First-principles data

r²SCAN run on As substituting for Ga near the pseudomorphic In₀.₅Ga₀.₅As/InP(001) interface, 8.1 Å from the interface 1 plane, in In₀.₅Ga₀.₅As, coordinated to 4 As (remark: one site in one model; shallow levels aren't counted) finished: stable charge state q for E_F anywhere in the In₀.₅Ga₀.₅As band gap = 1 e
r²SCAN run on Ge on Ga's site with added H near the interface of Al2O3 on cation-terminated In0.5Ga0.5As(001), 3.6 Å from interface 1 into the In₀.₅Ga₀.₅As, whose upper (001) face is cation-terminated and abuts Al₂O₃ (remark: one site in one model; shallow levels aren't counted; the passivant doesn't stay bonded at the defect; includes a wider rearrangement of the stack) finished: stable charge state q for E_F anywhere in the In₀.₅Ga₀.₅As band gap = 2 e